| Formula | Symmetry | System | Method | Remark | Result |
|---|---|---|---|---|---|
| RuF5* dissociation to RuF4* + F* on Zn/Ru(0001) with 15.7 Zn atoms/nm² | - | 1.02 nm² surface supercell | harmonic transition-state theory on optB88-vdW//rev-vdW-DF2 | the same calculation in rev-vdW-DF2 missed its lab check on clean surfaces' barriers; an adsorbed state may be short-lived; it may split as it lands; may be too fast, as any rise to the separated fragments isn't counted | lg(k$_{fwd}$/s⁻¹) at 200 °C 9.5; lg(k$_{fwd}$/s⁻¹) at 300 °C 9.9; lg(k$_{fwd}$/s⁻¹) at 400 °C 10.1 |
| dissociation of Y(NCO)3⁺ into Y(NCO)2⁺ and NCO in the gas phase | - | - | ωB97M-V//ωB97X-D3(BJ) | not checked against measurements | reaction energy for dissociation at 0 K 1.50 eV |
| hydrogenated amorphous SiC with 42 atomic percent hydrogen (simulated as Si$_{40}$C$_{44}$H$_{60}$) | - | reaction Si-CH3 + CH3OH → Si-OCH3 + CH4 of one molecule with one Si-CH3 bond, site picked for a low product: 1.89 Å bond, attacked Si coordinated by 4 C, leaving C coordinated by 3 H and 1 Si at 104°, 109°, 122° to the bond | transition-state theory on r2SCAN+rVV10 | not checked against measurements; the glass is a bond-switching model; no tunnelling or back reaction | log10 of the attempt frequency in s⁻¹ at 25 °C, including the zero-point energy factor 13.7; common logarithm of the rate constant in s⁻¹ at T = 400 °C, given a molecule neighboring the bond -6.5; common logarithm of the rate per bond in s⁻¹ at sorption equilibrium with 1 bar of gas at 400 °C -13.5; log10 of the attempt frequency in s⁻¹ at 400 °C, including the zero-point energy factor 12.7; common logarithm of the rate constant in s⁻¹ at T = 900 °C, given a molecule neighboring the bond 1.3; common logarithm of the rate per bond in s⁻¹ at sorption equilibrium with 1 bar of gas at 900 °C -6.1 |
| second TS in the oxidation of the Si-Ge linkage of the Si(OH)$_2$F-GeH$_3$ SiGe cluster by H$_2$O$_2$ in aqueous solution | - | 3 further explicit waters, etchant at 1 mol/L, multistep oxidation; at this point: Ge-O forms, Si-Ge breaks, O-O breaks and H transfer | ωB97M-V/SMD//B3LYP-D4 | - | WBI of the Si–Ge bond to the leaving group 0.63; IAO charge on the central Si atom 1.70 e; q$_{IAO}$(leaving Ge) 0.15 e |
| pristine (111) facet of Pt | - | ordered monolayer of the carboxylic acid C19H38O2 (R-COOH → RCOO* + ½ H2, R = octadecyl), Γ = 5 molecules nm⁻², 1/cell | BEEF-vdW on rev-vdW-DF2 geometries | this kind of calculation missed its lab check; such changes were mostly too negative | work-function modification Δϕ due to the coating -2.00 eV |
| amorphous gallium-zinc oxide (1:2 Ga:Zn) | - | O atom (bonded to 4 Zn; 2.89 Å from the defect) at an O vacancy holding two H (charge +2; as one H on metal and a hydroxyl; the missing O was bonded to 1 Ga and 3 Zn; nearest metals Zn at 1.7 Å, Zn at 2.0 Å, Zn at 2.9 Å, Ga at 3.0 Å and Zn at 3.1 Å) | HSE06 on r2SCAN geometries | such values missed their lab check; a learned potential made the glass; includes a lasting rearrangement of the glass | ¹⁷O C_Q 2.18 MHz |
| one adsorbed palladium atom at a step with a triangular microfacet (B type) on the (0001) surface of titanium | - | - | transition-state theory on PBEsol | the same calculation in r2SCAN+rVV10 missed its lab check on barriers | interlayer mass-transport rate per path, hopping mechanism, downward, at 25 °C 4.6e-09 s⁻¹; interlayer mass-transport rate per path, hopping mechanism, downward, at 100 °C 6.2e-05 s⁻¹; interlayer mass-transport rate per path, hopping mechanism, downward, at 250 °C 3.2 s⁻¹; interlayer mass-transport rate per path, hopping mechanism, downward, at 400 °C 1300 s⁻¹ |
| bare ($\bar{1}$11) surface of monoclinic HfO$_2$ | - | surface O atom (bonded to Hf, and to C of the adsorbate; 0.5 Å above the adsorbate-free surface's top heavy atom) beside reacted CF2 (split into CF (on Hf and O) and F (on Hf)), areal coverage of 0.76 per square nanometer | PBEsol ΔSCF on r2SCAN+rVV10 geometries | its lab check passed, but had no case like this; other products may be lower | BE(O 1s) relative to E$_{vac}$ of the surface prior to adsorption (single-line experimental calibration) 538.01 eV; ΔBE(O 1s) vs. the substrate peak 2.35 eV |
| the aqueous cleavage of the Ge-F bond of Ge(OH)3-F by HF with H3O⁺ | - | 3 further explicit waters, etchant at 1 mol/L, its parts already together, associative path | PBE0-D3(BJ)/SMD//B3LYP-D4 | this method missed its lab check; the change with temperature is unreliable | log10 of the pseudo-first-order Eyring rate constant per bond in s⁻¹ at 80 °C and 1 mol/L preassociated etchant 5.9 |
| 8-formula-unit perovskite SrHfO$_3$ cell containing 1 Bi and 1 Na in place of Sr atoms | - | lowest-energy configuration found, zero stress, space group P1, pseudocubic axes with a ≤ b ≤ c | PBEsol on r2SCAN+rVV10 geometries | this method missed its lab check; functionals give different space groups | aa component of the electronic dielectric tensor 4.65; clamped-ion permittivity along the b axis 4.59; ε$_∞$ along c 4.58 |
| Si-O bond-breaking step in the wet etch of Si(OSiH$_3$)$_2$(CH$_3$)-OSiH$_3$ (cluster model of an organosilicate low-k dielectric) by aqueous HF$_2$⁻ with NH$_4$⁺ | - | extra explicit H2O: 3, etchant: 1 mol/L, preassociated, mechanism: associative | ωB97M-V/SMD//B3LYP-D4 | this method missed its lab check | gas-phase electronic component of the free-energy barrier at 25 °C -13.3 kJ mol⁻¹; ΔΔG‡_solv (continuum model, 25 °C) 5.7 kJ mol⁻¹; ΔZPE‡ at 25 °C 10.7 kJ mol⁻¹; thermal enthalpy term in the activation free energy at 25 °C -2.4 kJ mol⁻¹; entropy correction (-TΔS) to the Gibbs activation energy at 25 °C 62.2 kJ mol⁻¹ |
| amorphous indium-gallium oxide (1:5 In:Ga) | - | O atom (bonded to 2 Ga; 1.42 Å from the defect) at interstitial H (charge +1; as a hydroxyl; nearest metals Ga at 2.3 Å, Ga at 2.5 Å, In at 2.5 Å, Ga at 2.6 Å and Ga at 3.0 Å) | LAK on r2SCAN geometries | such values missed their lab check; a learned potential made the glass | ¹⁷O C_Q -4.66 MHz |
| aqueous [Sb(H3SiO4)2(OH)(H2O)] | - | seesaw, singlet, ligand bound by 2 O, protonated at O ×6; ligand, in any protonation state: silicate | ωB97M-V/SMD//B3LYP-D4 with no outer waters | - | orbital energy of the HOMO -10.340 eV; LUMO energy (may be a diffuse state) 0.595 eV; solvation free energy (continuum model) -156.4 kJ mol⁻¹; dipole moment μ 11.33 D |
| N on O's site with added H near the interface of amorphous SiO2 on amorphous InGaZnO4 | - | 1.1 Å into the amorphous InGaZnO4 from interface 2 | HSE06 | one site in one model; includes a wider rearrangement of the stack; an unsure charge correction; the passivant doesn't stay bonded at the defect; its depth differs with its charge; not checked against measurements | detachment energy of hydrogen as a free atom, with the charge state staying at +5 3.05 eV |
| non-crystalline In–Ga–Zn oxide with [In]:[Ga]:[Zn] = 1:1:2 | - | Zn atom (bonded to 4 O; 3.92 Å from the defect) at an O vacancy (charge +2; the missing O was bonded to 1 In, 1 Ga and 1 Zn; nearest metals In at 2.2 Å, Ga at 2.3 Å, Zn at 2.4 Å, Zn at 3.2 Å and Zn at 3.3 Å) | HSE06 on r2SCAN geometries | such values missed their lab check; a learned potential made the glass | ⁶⁷Zn C_Q 8.4 MHz |
| AlAs (F-43m) with S on 6.25% of the As sites (1.4×10²¹ cm⁻³) | - | periodic array of neutral dopants, at the undoped r2SCAN lattice, no spin-orbit coupling | HSE06 on r2SCAN geometries | not checked against measurements | doping-induced valence band edge shift (aligned at the host cores) -0.110 eV; band-unfolding weight of the VBM state 94 %; fraction of the valence band edge state on sulfur 1.6 %; host-core-aligned shift of the conduction band minimum (CBM) with doping -0.110 eV; spectral weight retained by the conduction band edge 97 %; S character of the CBM 4.8 % |
| bare amorphous Al$_2$O$_3$ substrate | - | reacted ZnEt2 (split into C2H5Zn (on O) and C2H5 (on Al)), areal coverage of 0.90 per square nanometer | r2SCAN on r2SCAN+rVV10 geometries | one small patch, and a learned potential made the glass; other products may be lower | change in the vacuum energy level from the adsorbate-free to the adsorbate-covered surface -0.41 eV |
| C | Fd-3m | Na on C's site, charge -1, spin 1, about C2v symmetry, nucleus: C with 4 C at 1.52 to 1.54 Å, 3.65 Å from the atom with the most spin, mean of 6 alike | DD-PBE0 on HSE06 geometries | - | ¹³C Fermi contact term a 4.85 MHz; anisotropic ¹³C HFC A$_{aniso}$ (A∥ = A$_{iso}$ + 2A_aniso) 0.84 MHz; Voronoi spin population of the atom 0.011 electrons |
| wurtzite AlN with Mg on 8.33% of the cation sites and Hf on 8.33% of the cation sites | - | (0001) film at 0% biaxial strain, one quasi-random Al40Mg4Hf4N48 cell, uniform polarization reversal through the layered hexagonal structure | PBEsol | not checked against measurements | ΔE$_{sw}$ (switching barrier) 289.3 meV per formula unit; energy of the switched state referenced to the as-built state, dopants staying on the same sites 4.4 meV per formula unit; P$_s$ = ΔP/2 along the c axis 123.1 μC/cm² |
| amorphous SiO2 with 4.1 OH per nm² | - | loss peak (mostly the O-H stretch of OH bonded to Si; the lower in wavenumber of 2 such) in the infrared difference spectrum (after less before, reacting groups only, field normal to the surface, 20 cm-1 line width) of the step O-H* + SiMe3(OEt) → O-SiMe2(OEt)* + CH4, 1.5 nm² cell | r2SCAN+rVV10 | not checked against measurements; one small patch, and a learned potential made the glass; the product may have lower forms | infrared (IR) absorption intensity lost per simulation cell, as for one line of the same height 5.0 km/mol |
| the reaction SiH2I2* → SiH2I* + I* on Si-terminated C54-TiSi2(111) precovered with 15.4 F per nm² | - | 1.36 nm² cell | RPBE//rev-vdW-DF2 | the surface itself rearranges; the layer rearranges into a lower form than its reference; the layer has a lower arrangement that the search missed; counts from the reactant's rearranged layer; the top may be too high, as its layer is in a higher form than the reactant's; may include a further rebuilding of the surface; the reactant is unbound in this method, so this means little | transition-state energy relative to the adsorbed reactant 2.99 eV |
| HfZrO4 | Pc | Si on Hf's site next to interstitial O, polar orthorhombic phase, Hf and Zr in alternate (001) planes, charge -2, at a 3-fold site of O, C1 symmetry, atom: the defect's Si, with 4 O as neighbours | r2SCAN | - | Einstein frequency along the stiffest axis (all other atoms fixed) 590 cm-1; single-atom vibrational frequency along the axis of intermediate stiffness with all other atoms frozen 582 cm-1; single-atom vibrational frequency in the softest direction with all other atoms frozen 546 cm-1 |
| initially clean Ta(110) after adsorption of 4.3 O atoms per nm² | - | reaction 1/2 O2(g) → O(surface), surface unit cell of 0.92 nm² | r2SCAN+rVV10 | this method missed its lab check | coverage-averaged reaction energy, 0 → this coverage -5.40 eV; mean reaction energy between 3.3 nm⁻² and this coverage -5.29 eV |
| the reaction ZrCpCl3* + Al* → ZrCpCl2* + AlCl* on Al-terminated D023-ZrAl3(110) | - | - | harmonic transition-state theory on RPBE//rev-vdW-DF2 | - | common logarithm of the rate constant of the forward reaction in s⁻¹ per site, at 200 °C and unit coverages 6.6; common logarithm of the rate constant of the forward reaction in s⁻¹ per site, at 300 °C and unit coverages 7.7; common logarithm of the rate constant of the forward reaction in s⁻¹ per site, at 400 °C and unit coverages 8.5; log10 of the backward rate constant in site⁻¹ s⁻¹ at 300 °C and unit coverages 3.5 |